Computed values

Ca₃Zn₄Si₂ (#12)
functional: r2SCAN
electric field gradient V_zz at Si: 1.18 ×10²¹ V/m²
Si quadrupolar asymmetry parameter η_Q: 0.17

calcium cyanate (CaC₂O₂N₂) (#161)
functional: GW (G0W0@r2SCAN)
calculated smallest direct band-gap energy E_g,dir: 6.47 eV
QP renormalization factor Z_VBM: 0.79
QP renormalization factor Z_CBM: 0.82